Calculated properties

Formula & Case & Theory & Remark & Result \\
\hline
the reaction CCHCHCO* → CHCHC* + CO* on Pt(111) & - & rev-vdW-DF2 & not checked against measurements & reaction energy with each species adsorbed separately -0.48 eV \\
CH$_3$O(a) → HCHO(a) + H(a) on the Rh(100) facet & - & rev-vdW-DF2 & not checked against measurements & reaction energy with each species adsorbed separately -0.36 eV \\
the reaction AlHCl2* → AlCl2* + H* on Al/Ru-terminated RuAl(110) & - & optB88-vdW//rev-vdW-DF2 & this method puts whole depositions too far uphill & reaction energy with each species adsorbed separately 0.08 eV \\
CH$_2$C(O)CHC(CH)O* + O* → CHC(O)CHC(CH)O* + OH* step on the (100) surface of Ir & - & r2SCAN+rVV10//rev-vdW-DF2 & not checked against measurements & reaction energy with each species adsorbed separately -0.16 eV \\
hydroxylated m-HfO$_2$($\bar{1}$11) surface with 2.3 nm⁻² terminal OH, 2.3 nm⁻² bridging OH and 2.3 nm⁻² H$_2$O & reaction O-H* + BCl3 → O-BCl2* + HCl (first ligand exchange), 1.31 nm² surface cell & r2SCAN+rVV10 & not checked against measurements; other bonds change too & E(separated products) − E(separated reactants) -1.78 eV \\
the reaction Sc(acac)3* + H* → Sc(acac)2* + Hacac* on Sc/Si-terminated ScSi(010) (axes c < a < b) & Hacac: acetylacetone (enol), acac: acetylacetonate & optB88-vdW//rev-vdW-DF2 & this method puts whole depositions too far uphill & reaction energy with each species adsorbed separately 0.04 eV \\
COH* → CO* + H* on the Mo/Si-terminated (110) surface of tetragonal MoSi$_2$ & - & rev-vdW-DF2 & not checked against measurements & reaction energy with each species adsorbed separately -0.80 eV \\
the reaction Al(CH2CHCH2)I* → Al(CH2CHCH2)* + I* on Al-terminated NiAl(100) & - & rev-vdW-DF2 & this method puts whole depositions too far uphill & reaction energy with each species adsorbed separately -0.32 eV \\